Computed values

compound  symmetry  theory  remark  conventional-cell β [°]
PbHg2Zn2O5  C2/m  DFT-PBE  doubtful  133.4